First-principles data

Q: What does r2SCAN ΔSCF on r2SCAN+rVV10 geometries give for an N atom (in C7H20HfN3; bonded to H, C and Hf; accepting an H bond from O) of the adsorbed product of the step O-Hf(NEtMe)3* + MeNH2 → O-Hf(NHMe)(NEtMe)2* + HNEtMe (earlier: Hf(NEtMe)4 binds at O-H and loses NEtMe as HNEtMe) on α-cristobalite SiO2(101) with 4.9 single silanols per nm² (coverage 0.61 per nm²) (remark: not checked against measurements; the product may have lower forms)?
A: The core-level N 1s binding-energy shift (relative to N bonded to 2 H and C in gaseous MeNH2) is -1.79 eV, the initial-state part of the N 1s shift (relative to N bonded to 2 H and C in gaseous MeNH2) is 0.28 eV and the final-state (screening) part of the N 1s shift (relative to N bonded to 2 H and C in gaseous MeNH2) is -2.07 eV.